DFT results

compound & space group & functional & result \\
\hline
Ag3TaSeTe3 & R3m & PET-OMat-S (machine-learned potential) & C44 11.19 GPa; polycrystalline Poisson's ratio ν (Hill average) 0.340; longitudinal acoustic velocity (polycrystalline average) 2.946 km s⁻¹; S-wave velocity of the polycrystalline material 1.452 km s⁻¹; θ_D from the mean sound velocity 161.2 K \\
MgCu2SiTe4 & I-42m & PET-OMat-S+D3(BJ) (machine-learned potential) & C44 27.30 GPa; polycrystalline Poisson's ratio ν (Hill average) 0.347; longitudinal acoustic velocity (polycrystalline average) 3.855 km s⁻¹; S-wave velocity of the polycrystalline material 1.868 km s⁻¹; θ_D from the mean sound velocity 208.2 K \\
MgNiC2 & P4/nmm & DFT-HSE06 & C44 46.79 GPa; polycrystalline Poisson's ratio ν (Hill average) 0.308; longitudinal acoustic velocity (polycrystalline average) 7.395 km s⁻¹; S-wave velocity of the polycrystalline material 3.894 km s⁻¹; θ_D from the mean sound velocity 596.8 K \\
In3LaAs2 & P-3m1 & PET-MAD-S 1.6 (machine-learned potential) & C44 13.00 GPa; polycrystalline Poisson's ratio ν (Hill average) 0.420 \\
BaMnOsO6 & P312 & SevenNet-0 (machine-learned potential) & C44 26.90 GPa; polycrystalline Poisson's ratio ν (Hill average) 0.349; longitudinal acoustic velocity (polycrystalline average) 4.491 km s⁻¹; S-wave velocity of the polycrystalline material 2.162 km s⁻¹; θ_D from the mean sound velocity 292.2 K \\
Pt2CoNiAl4 & P4mm & PET-OMat-S (machine-learned potential) & C44 84.08 GPa; polycrystalline Poisson's ratio ν (Hill average) 0.371; longitudinal acoustic velocity (polycrystalline average) 4.978 km s⁻¹; S-wave velocity of the polycrystalline material 2.253 km s⁻¹; θ_D from the mean sound velocity 319.6 K \\
BaIrPtO6 & P312 & MACE-MPA-0 (machine-learned potential) & C44 28.64 GPa; polycrystalline Poisson's ratio ν (Hill average) 0.351; longitudinal acoustic velocity (polycrystalline average) 4.208 km s⁻¹; S-wave velocity of the polycrystalline material 2.017 km s⁻¹; θ_D from the mean sound velocity 268.2 K \\
TiPd & P4/nmm & EAM (force field) & C44 78.68 GPa; polycrystalline Poisson's ratio ν (Hill average) 0.402 \\